formula, space group, system, method, result, measured
Li2MgSiSe3S, P1, -, PBEsol, energy of formation -1.01 eV/atom, -
Zr3S5Se, Cm, -, r2SCAN+D3(BJ), lowest optical phonon at the zone centre (negative if imaginary) 61.29 cm⁻¹, -
Pb5Se4Te, C2/m, -0.75% uniaxial strain along [001], PBEsol, lowest optical phonon at the zone centre (negative if imaginary) 37.43 cm⁻¹, -
L11 PtCu, -, -, r2SCAN, volume 13.6 Å³/atom, -
NaBaLaCl6, P3, -, HSE06, computed band gap 6.15 eV, -
In4GaSb5, I-4, -, HSE06, computed band gap 0.34 eV, "Ga0.2In0.8Sb (alloy, F-43m): band gap = 0.23 eV (polycrystal, 300 K, electrical and optical)"
NbRh2Al, P4/mmm, -, PBEsol+DMFT, largest lasting moment of a d shell in the paramagnet 0.099 μB; largest instantaneous moment of a d shell 1.716 μB; mass enhancement of the quasiparticles 1.112, -
GaAl5N6, P3m1, -2% uniaxial strain along [0001], PET-OMat-S (machine-learned potential), "energy relative to the unstrained cell 5.444 meV/atom; uniaxial stress, positive in tension -7.973 GPa", -